Computed values

| Formula | Symmetry | Case | lab value | Theory | Remark | Result |
|---|---|---|---|---|---|---|
| cubic Hg4SeS3 | P-43m | - | - | HSE06 | - | calculated bandgap 0.22 eV |
| La2MgNbO6 | P21/c | - | - | r2SCAN | the magnetic order is undecided | magnetic moment per atom 0.10 μ_B/atom |
| trigonal Sb3Te2S(0001) slab | P-3m1 | - | - | r2SCAN+rVV10 | - | E_vac − E_VBM 4.55 eV |
| YPSe4 | P-1 | - | - | optB86b-vdW | - | sliding barrier ΔE_slide 8.00 meV/Å² |
| tetragonal Nb4MoSn2Si(2 1 1) slab | I4/mcm | - | - | r2SCAN | - | workfunction 3.89 eV |
| tetragonal Nd5AlTe4 | I4/m | - | - | r2SCAN+rVV10 | - | density 6.62 g cm⁻³; energy above the lowest-energy combination of other phases 8 meV per atom; DOS at the Fermi level 0.38 per eV per atom |
| tetragonal BaCuTeF | P4/nmm | - | - | r2SCAN+rVV10 | - | average volume per atom 22.6 Å³ per atom |
| ferropseudobrookite (ferrous dititanate) | - | neutral titanium vacancy defect (VTi) | - | r2SCAN+U | - | net magnetic moment of the vacancy supercell relative to the pristine supercell 0.00 μ_B |
| rhombohedral Bi2SnSe4 | R-3m | - | - | optB86b-vdW | - | heat of formation -0.41 eV atom⁻¹ |
| bismuth iridate pyrochlore | - | neutral oxygen vacancy defect (VO) | - | r2SCAN | - | net magnetic moment of the vacancy supercell relative to the pristine supercell 0.00 μ_B |
| MgB4 | Pnma | - | - | r2SCAN+rVV10 | - | minimum swap energy ΔE_swap over pairs of unlike atoms 7.04 eV |
| wurtz-kesterite Li2ZnSnS4 | - | - | Li2ZnSnS4 (phase not stated): density 3.173 g/cm³ (calculated from X-ray cell) | r2SCAN | - | density 3.16 g cm⁻³; energy above the lowest-energy combination of other phases -18 meV per atom; cohesive energy (E_coh) 3.52 eV atom⁻¹ |